trigonal Mo3S6Te2Ti in P3m1, No. 156, +1.5% biaxial strain in the (0001) plane; r2SCAN; mean density of states in a window of roughly ±0.4 eV centred on EF 0.197 states/eV per atom